First-principles data

CoSi in P213, no. 198, (210)-oriented surface, outer planes as cut: CoSi/Co/Si/CoSi at depths of 0.0/0.2/0.3/0.4 Å by RPBE//rev-vdW-DF2 (remark: not checked against measurements) → vacuum work function 4.71 eV; vs observed: CoSi (P213): work function = 4.87 eV (polycrystal)
TiSi in Pnma, no. 62, (100)-oriented surface, outer planes as cut: Si/Ti/Ti/Si at depths of 0.0/0.9/1.8/2.7 Å, axes: 6.5 × 3.6 × 5.0 Å by optB88-vdW//rev-vdW-DF2 (remark: not checked against measurements) → vacuum work function 4.92 eV
bare (0001)-oriented titanium surface by RPBE on r2SCAN+rVV10 geometries → vacuum work function 4.31 eV
CoSi2 in Fm-3m, no. 225, (311)-oriented surface, outer planes as cut: Co/Si/Si/Co at depths of 0.0/0.4/1.2/1.6 Å by r2SCAN+rVV10//rev-vdW-DF2 (remark: not checked against measurements) → vacuum work function 4.17 eV; vs observed: CoSi2 (Fm-3m): work function = 4.4 eV
VAl3 in I4/mmm, (100) surface, axes: 3.8 × 3.8 × 8.3 Å by r2SCAN+rVV10//rev-vdW-DF2 (remark: not checked against measurements) → vacuum work function 4.56 eV
Cu in Fm-3m, no. 225, crystal surface cut parallel to the (13 11 -1) plane, unreconstructed (110) vicinal by r2SCAN+rVV10 on rescaled PBEsol geometries (remark: not checked against measurements) → vacuum work function 4.44 eV
Mo3Si in Pm-3n, no. 223, (110)-oriented surface, outer planes as cut: Mo2/Mo2/Si2/Mo2 at depths of 0.0/0.9/1.7/2.6 Å by r2SCAN+rVV10//rev-vdW-DF2 (remark: not checked against measurements) → vacuum work function 4.70 eV
TiN in Fm-3m, no. 225, (601)-oriented surface, unreconstructed (100) vicinal by LDA on rescaled PBEsol geometries (remark: not checked against measurements) → vacuum work function 3.28 eV; vs observed: TiN (Fm-3m): work function = 3.74 eV